Simulation summary

crystal; case; theory; remark; result
O2* → 2 O* on PF3-precovered Ru(0001) (2.9 PF3/nm²); 1.02 nm² surface supercell; harmonic transition-state theory on r2SCAN+rVV10//rev-vdW-DF2; "the same calculation in rev-vdW-DF2 missed its lab check on clean surfaces' barriers; an adsorbed state may be short-lived; the saddle is mainly another motion than the bond's breaking"; "log10 of the forward rate constant in s⁻¹ (200 °C) 10.2; log10 of the forward rate constant in s⁻¹ (300 °C) 10.6; log10 of the forward rate constant in s⁻¹ (400 °C) 10.9"
gaseous IrF2Cl; name: chlorodifluoroiridium; G0W0@ωB97X-D3(BJ)//ωB97X-D3(BJ); not checked against measurements; "binding energy of occupied level 7 (counted from the highest, with levels of like energy grouped) 12.3 eV; binding energy of occupied level 8 (counted from the highest, with levels of like energy grouped) 13.2 eV; binding energy of occupied level 9 (counted from the highest, with levels of like energy grouped) 13.3 eV; binding energy of occupied level 10 (counted from the highest, with levels of like energy grouped) 13.7 eV; binding energy of occupied level 11 (counted from the highest, with levels of like energy grouped) 14.7 eV; binding energy of occupied level 12 (counted from the highest, with levels of like energy grouped) 15.0 eV"
Si3N4/Si(001); "N atom (bonded to 1 H at 1.02 Å and 2 Si at 1.72 to 1.74 Å; bonded to the added H; 0.1 Å into the amorphous Si3N4 from the interface) at interstitial H (charge +1; 0.9 Å into the amorphous Si3N4 from the interface) in a stack"; PBEsol ΔSCF on HSE06 geometries; "atoms' shifts narrowly missed their lab check; one small model of the interface; a bond of the stack has broken"; "core-level N 1s binding-energy shift (relative to the same atom without the defect) 0.64 eV; initial-state part of the N 1s shift (relative to the same atom without the defect) 0.58 eV; final-state (screening) part of the N 1s shift (relative to the same atom without the defect) 0.06 eV"
oxygen interstitial near the heterointerface of an amorphous La2O3 film on amorphous SiO2; z = 3.2 Å into a-La2O3 (z = 0 at interface 1), bonding neighbors: q = +2, 4 La + 1 O, and q = -2, 4 La; HSE06; "one site in one model; the defect moves or rebonds away from this site"; "net spin moment (charge state 0) 0.00 μB; length of the O atom's shortest bond, to La (charge state 0) 2.263 Å; intrinsic atomic orbital (IAO) charge of the O atom (charge state 0) -0.74 e"
a regular Si-Si bond near the interface of SiO2 on Si(001) (model 2); 1.9 Å into the Si from interface 1, total charge 0, reaction: Si-Si + HF → Si-F + H-Si; HSE06; "one path at one site in one model; an end point may not be fully relaxed; the path dips below its start; the reactants have a lower arrangement; not checked against measurements"; "forward barrier 1.62 eV; reaction energy (final less initial state) -0.85 eV"
4H-SiC (P63mc) with Bi on 0.781% of the Si sites (3.8×10²⁰ cm⁻³); periodic array of neutral dopants, site beside 4 C (quasi-cubic), at the undoped r2SCAN lattice, site symmetry 3m, no spin-orbit coupling; r²SCAN; "not checked against measurements; another form is close in energy, and other methods may prefer it"; "calculated mean energy of the majority-spin impurity band in the gap (above the valence band edge) 2.41 eV; calculated bottom of the majority-spin impurity band in the gap (above the valence band edge) 2.16 eV; calculated top of the majority-spin impurity band in the gap (above the valence band edge) 2.54 eV; filling of the majority-spin impurity band in the gap 86 %; share on Bi of the majority-spin impurity band in the gap 29 %; share on Bi's neighbors of the majority-spin impurity band in the gap 38 %"
a-InGaZnO (In:Ga:Zn = 5:1:6); "O atom (neighbours Zn at 1.94 Å (which has 4 O), Zn at 1.96 Å (4 O), In at 2.10 Å (6 O); 3.28 Å from the defect) at an O vacancy holding one H (charge 0; as H on metal; the missing O was bonded to 2 In and 2 Zn; nearest metals In at 1.7 Å, In at 2.1 Å, Zn at 2.5 Å, Zn at 2.7 Å and Zn at 2.9 Å)"; HSE06 on r2SCAN geometries; "a learned potential made the glass; it may ionize in a larger cell; this form is never the stable one in HSE06"; "net s spin on the atom (in its PAW sphere) 0.004 electrons; net p spin on the atom (in its PAW sphere) 0.040 electrons"
a-Si3N4 (NH2 areal density = 4.3 nm⁻², NH areal density = 4.3 nm⁻²); etch step (*N)3SiF + HF(g) → (*N)2SiF2 + *NH (HF breaking the Si-N back bond), Si center, neighbors before reaction F (1.61 Å), N (1.74 Å), N (1.74 Å) and N (1.75 Å), scission of the 1.75 Å bond, 1.16 nm² cell; r2SCAN+rVV10; "not checked against measurements; a proton is already shared or passed in the adsorbed state; one patch of a glass that a learned potential made; one site of one small amorphous model; the surface is metastable, as it has a lower form"; adsorption energy before reaction (negative if bound) -0.89 eV
uncoated hexagonal La2O3 (0001); ordered monolayer of the alcohol C8H18O (R-OH → RO* + H*, R = octyl, H* on a surface anion), molecules packed at 2.99 per nm², 2 to a cell; rev-vdW-DF2; "this kind of calculation missed its lab check; such tilts were far too large; includes a rearrangement of the surface"; mean tilt of the tails from the surface normal 59 degrees
bare Ge(100), with buckled dimers (p(2×2)); "surface Ge atom (bonded to 3 Ge, and to N of the adsorbate; 0.6 Å below the adsorbate-free surface's top heavy atom) beside the adsorbed product of the step Ta(NMe2)5 → Ta(NMe2)4* + NMe2*, coverage 0.78 per nm²"; HSE06 ΔSCF on r2SCAN+rVV10 geometries; "its lab check passed, but had no case like this; a 3p hole stands in for the 3d one; the product may have lower forms"; "core-level Ge 3d5/2 binding energy (from the vacuum level of the adsorbate-free surface, calibrated to one measured line) 34.47 eV; core-level Ge 3d5/2 binding-energy shift (relative to the substrate's own line) 0.64 eV"
OH-terminated amorphous InGaZnO4 (6.9 OH nm⁻²); "band of the Ga-O stretch of OH bonded to two Ga (the higher in wavenumber of 2 such; one mode per cell) at the reacting site after the step O-GaMe2* + H2O → O-GaMe(OH)* + CH4 (earlier: GaMe3 binds at O-H and loses Me as CH4), 1.2 nm² supercell"; rev-vdW-DF2; "not checked against measurements; one small patch, and a learned potential made the glass; the product may have lower forms"; infrared intensity (per cell, field normal to the surface) 0.9 km/mol
cubic Sc2O3; Ru at the Sc position, at the 8a Wyckoff position with 6 O nearest neighbours, average distance 2.12 Å; r2SCAN with HSE06 band edges; "less sure for a partly filled d or f shell; a charge may not be stable; the host's gap may be too narrow"; "transition level above valence band (-1/-4) 5.40 eV; transition level below conduction band (-1/-4) 0.29 eV"